bare Ru(0001), reaction [C3H4F3S]* + HfCl4 → Cl* + [C3H4F3S]HfCl3 at a full inhibitor layer of CF3C2H4SH (bound by CF3C2H4SH → C3H4SF3* + ½ H2; 5.7 per nm²), less one molecule per cell,, 1.57 nm² cell | optB88-vdW//r2SCAN+rVV10 (remark: not checked against measurements; from a constrained structure, not a true saddle; the products lie above the transition state; the reference layer relaxed to a lower form; the top may be a constrained point on the way into the layer) | transition-state energy (relative to the separated reactants) 0.14 eV
clean W(110), reaction MoCl5 → MoCl4* + Cl* at a full inhibitor layer of octylphosphonic acid (bound by OctPO3H2 → PC8H18O3* + ½ H2; 5.4 per nm²), less one molecule per cell,, cell footprint 1.48 nm² | optB88-vdW//r2SCAN+rVV10 (remark: not checked against measurements; an inhibitor lifts off the surface, over an unknown barrier; from a constrained structure, not a true saddle; includes a rearrangement of the surface; other bonds change too; the inhibitors move aside, over an unknown barrier; the reference layer relaxed to a lower form; the top may be a constrained point on the way into the layer; the top may be too high) | transition-state energy (relative to the separated reactants) -0.13 eV | shift of the transition-state energy by the inhibitor (inhibited less uninhibited surface, each at its best site) 5.86 eV
a-HfO2 with an OH site density of 6.7 sites/nm², reaction O-H* + HfCp(NMe2)3 → O-Hf(C5H5)(NMe2)2* + HNMe2 (HfCp(NMe2)3 = (cyclopentadienyl)tris(dimethylamido)hafnium) at a full inhibitor layer of trimethoxy(phenyl)silane (bound by SiPh(OMe)3 + H* → SiC8H11O2* + CH4O; 2.5 per nm²), cell footprint 1.19 nm² | r2SCAN+rVV10 (remark: not checked against measurements; a structure isn't fully relaxed; from a constrained structure, not a true saddle; one patch of a glass that a learned potential made) | transition-state energy (relative to the separated reactants) 5.08 eV | activation barrier (from the adsorbed state) 5.87 eV | shift of the transition-state energy by the inhibitor (inhibited less uninhibited surface, each at its best site) 6.81 eV
bare Cu(111), reaction [C4H9S]* + Ta(NtBu)(NMe2)3 → NMe2* + [C4H9S]Ta(NtBu)(NMe2)2* (Ta(NtBu)(NMe2)3 = (tert-butylimido)tris(dimethylamido)tantalum) at a full inhibitor layer of butanethiol (bound by BuSH → C4H9S* + ½ H2; 6.1 per nm²), less one molecule per cell,, 1.48 nm² cell | r2SCAN+rVV10 (remark: not checked against measurements; a higher saddle may lie on the way; a surface atom is drawn up, over an unknown barrier; an inhibitor lifts off the surface, over an unknown barrier; an unconfirmed saddle; includes a rearrangement of the surface; the top may be a constrained point on the way into the layer) | transition-state energy (relative to the separated reactants) 2.15 eV | activation barrier (from the adsorbed state) 2.82 eV
clean TiN(100), reaction Mo(CO)6 → Mo(CO)5* + CO* at a full inhibitor layer of acetylacetone (enol) (bound by Hacac → C5H7O2* + ½ H2; 3.4 per nm²), cell footprint 1.78 nm² | optB88-vdW//r2SCAN+rVV10 (remark: not checked against measurements) | transition-state energy (relative to the separated reactants) 1.12 eV | shift of the transition-state energy by the inhibitor (inhibited less uninhibited surface, each at its best site) 1.94 eV | reaction energy (from the separated reactants to the adsorbed products) 0.90 eV
a-SiO2 with an OH site density of 4.1 sites/nm², reaction O-H* + Ru(tmm)(CO)3 → O-Ru(CO)3(tmm·H)* (Ru(tmm)(CO)3 = tricarbonyl(trimethylenemethane)ruthenium) at a full inhibitor layer of (dimethylamino)dimethyl(octyl)silane (bound by SiMe2(nOct)(NMe2) + H* → SiC10H23* + C2H7N; 2.8 per nm²), less one molecule per cell,, cell footprint 1.45 nm² | ωB97M-V//r2SCAN+rVV10 (remark: not checked against measurements; one patch of a glass that a learned potential made; the reference layer relaxed to a lower form; the slab has a lower form) | transition-state energy (relative to the separated reactants) 0.89 eV | activation barrier (from the adsorbed state) 1.67 eV | shift of the transition-state energy by the inhibitor (inhibited less uninhibited surface, each at its best site) 0.76 eV | reaction energy (from the separated reactants to the adsorbed products) -0.52 eV